compound; symmetry; system; functional; atomic volume [A^3/atom]
Ac2SeSBr2; P-4m2; +1.5% biaxial strain in the (001) plane; r2SCAN; 34.1
ordered SrRu2GeAs0.5P0.5; Amm2, No. 38; +2% (100) biaxial strain; HSEsol+SOC; 18.7
tantalum gallium carbide (Ta3GaC); Cmcm, No. 63; -; PBEsol; 14.4
Rb2GaF5; P4/mmm; -; PBEsol; 18.7
hafnium vanadium aluminum carbide (HfV3Al2C2); P3m1, No. 156; -; vdW-DF-cx; 12.8
strontium selenide (Sr2Se3); I41md, No. 109; 3 GPa; BLYP; 28.4
silver bismuth fluoride (Ag5BiF8); C2/m, No. 12; -; WC; 15.8
ordered CdS0.25Se0.5Te0.25; Cmmm, No. 65; -; PBEsol; 22.8